{"formula": "hydroxylated (0001) surface of hexagonal La2O3 with 10.0 OH groups per nm²", "case": "C atom (bonded to H and 2 O, and to O of the surface) of intact adsorbed HCOOH, θ = 0.83 nm⁻²", "xc": "r2SCAN on r2SCAN+rVV10 geometries", "remark": "one of several forms of this termination; the surface is metastable, as it has a lower form; at best metastable, as a reacted form is lower; a bond of the surface opens", "C Bader charge (ground state) [e]": 1.61}
{"formula": "bare diamond(100), with symmetric dimers (2×1)", "case": "surface C atom (bonded to 3 C, and to C of the adsorbate; 0.1 Å above the adsorbate-free surface's top heavy atom) beside reacted SiMe3Cl (split into C2H6ClSi (on C) and CH3 (on C)), coverage 0.99 per nm²", "xc": "r2SCAN on r2SCAN+rVV10 geometries", "remark": "other products may be lower", "C Bader charge (ground state) [e]": 0.03, "q_Bader(C) with the core hole (hole charge included) [e]": -0.92}